Calculated properties

We ran HSE06 on O8SiSn3 (Pmmm, No. 47) and found that its calculated smallest direct gap is 2.568 eV.
When Cu2In2SbSn (P-4m2, No. 115) (+4.5% biaxial strain in the (001) plane, other dimensions held) is calculated with PBE, the density of states within about 0.2 eV of the Fermi level is 0.363 states/eV per atom.
We ran PBE on AsGa4PSb2 (P1, No. 1) (Cm order with 46% unlike pairs) and found that its lattice constant a is 4.191 Å, its lattice constant b is 7.261 Å, its lattice constant c is 7.268 Å, its density is 5.003 g/cm³ and its mean distance to the nearest neighbour is 2.492 Å.
When AsGaInP (R3m, No. 160) (-0.5% biaxial strain in the (0001) plane) is calculated with GFN1-xTB (tight binding) (remark: without LO-TO splitting), the top optical phonon is 321 cm⁻¹.
We ran PBE on HgMg2Se3 (P-3m1) (on the lattice of PbMg2Se3) and found that its lowest optical phonon at the zone centre (negative if imaginary) is -63.83 cm⁻¹.
We ran HSE06 on AlGe2SbTe5 (P3m1, No. 156) and found that its calculated band gap is 0.26 eV.
When GePbSi10 (Cm, No. 8) is calculated with r2SCAN (remark: doubtful: the gap is so narrow that the bands may be crossed or inverted), the calculated band gap is 0.12 eV.
When FeNi2Pt (P3m1, No. 156) is calculated with PBEsol (remark: doubtful: it includes the strain energy of another functional's geometry), the energy of formation is 0.04 eV per atom.